At the PBE0-D3(BJ)/SMD//B3LYP-D4 level, Si-F hydrolysis of Si(SiH3)3-F by H2O (halogen-etched Si cluster model, aqueous) (1 further explicit water, in pure water, direct path with no adduct) (remark: this method missed its lab check) shows a Δ‡G at 25 °C (greatest increase from the reactants or any preceding local minimum) of 97.3 kJ mol⁻¹ and a log10 of the reaction rate per bond in 1/s from the Eyring equation for pure water at 25 °C of -4.2.

At the r2SCAN+rVV10 level, a shorted capacitor of polar (Pca21) HfO2 (111) between Ru(0001) electrodes (6 cation planes thick, hcp Ru strained to fit the film, abrupt single-domain model, polarization counted from cubic fluorite, with 1/2 O removed and 1/2 N added for each outermost cation at its top interface, polarized toward the top interface) (remark: not checked against measurements) shows a fraction of the bulk out-of-plane polarization retained at the center of the film of 97 %.

At the DFT-HSE06 level, the Be_B-v_N complex in hexagonal boron nitride (at the measured lattice, charge -1, spin 1/2, about C2v symmetry, nucleus: Be with 2 N at 1.58 Å, part of the defect, 2.23 Å from the atom with the most spin) shows an isotropic hyperfine coupling constant for ⁹Be of 0.83 MHz, an axial component b of the beryllium-9 hyperfine tensor (A∥ = A_iso + 2b) of -0.74 MHz, a Voronoi atomic spin population ρ of 0.090 electrons and a spin-up minus spin-down p occupation in the atom's PAW sphere of 0.020 electrons.

According to r2SCAN on HSE06 geometries, Ca on Al's site next to a vacancy of O in alpha-Al2O3 (space group R-3c) (charge 0, spin 1/2, about C1 symmetry) has a net unpaired spin on all aluminum atoms combined of 0.52 electrons, a net unpaired spin on all calcium atoms combined of 0.18 electrons and a net unpaired spin on all oxygen atoms combined of 0.29 electrons.

At the DFT-r2SCAN level, the 15 O atoms (those within 4 Å of the defect) at an O vacancy holding two H (charge 0; as two H on metals; the missing O was bonded to 2 Ga and 1 Zn; nearest metals Ga at 1.7 Å, Ga at 1.9 Å, Zn at 2.0 Å, Ga at 3.0 Å and Ga at 3.2 Å) in amorphous GaZnO_x (Ga/Zn = 5/1) (remark: not checked against measurements; a learned potential made the glass) shows a mean O 1s ΔBE (initial state, same atoms, defective minus defect-free) of -0.10 eV.

At the TASK on r2SCAN geometries level, heavily thallium-doped 3C-SiC (F-43m, doping concentration 3.0×10²¹ cm⁻³, 6.25% Si-site substitution) (periodic array of neutral dopants, at the undoped r2SCAN lattice, no spin-orbit coupling) (remark: not checked against measurements; its carriers are neither clearly free nor bound; the valence band edge is ill-defined) shows a calculated VBM-referenced mean energy of the in-gap impurity band (IB) of 0.12 eV, a calculated E_min − E_VBM for the impurity band in the gap of -0.11 eV, a calculated in-gap impurity band top (VBM = 0) of 0.32 eV, an in-gap impurity band (IB) occupancy of 61 %, a Tl site-projected character of the impurity band (IB) within the bandgap of 14 % and a combined contribution of the sites adjacent to the Tl dopant to the in-gap defect band of 36 %.

At the PBEsol on HSE06 geometries level, an O vacancy with 2 N in place of 2 O beside it (charge +6; 0.7 Å into the amorphous In2O3 from the interface; nearest its centre are O at 1.1 Å, Hf at 1.2 Å and N at 2.1 Å) in a stack of a-HfO2/a-In2O3 stack (remark: atoms' shifts narrowly missed their lab check; one small model of the interface; includes a wider rearrangement of the stack; an unsure alignment; atoms move off their sites; the defect has rebonded away from its first site) shows a defect-induced initial-state O 1s core-level shift for one atom 3.7 Å from the defect center of 0.57 eV, a defect-induced initial-state O 1s core-level shift for one atom 3.8 Å from the defect center of 0.77 eV, a defect-induced initial-state O 1s core-level shift for one atom 3.9 Å from the defect center of 0.65 eV, a defect-induced initial-state O 1s core-level shift for one atom 4.0 Å from the defect center of 0.35 eV, a defect-induced initial-state O 1s core-level shift for one atom 4.5 Å from the defect center of 0.38 eV and a defect-induced initial-state O 1s core-level shift for one atom 4.8 Å from the defect center of 0.35 eV.

At the DFT-PBEsol level, ZrO2 (polar orthorhombic Pca2₁) doped with Nd on 6.25% of the cation sublattice and charge-balanced by vacancies on 1.56% of O sites ((111) film at +2% biaxial strain, one quasi-random Zr30Nd2O63 cell, uniform polarization reversal through the tetragonal structure) (remark: not checked against measurements; the tetragonal structure is distorted) shows a total energy change on polarization reversal with the dopant configuration frozen of 20.9 meV per formula unit and a half of the polarisation reversal 2P_s along the c-axis of 41.8 μC cm⁻².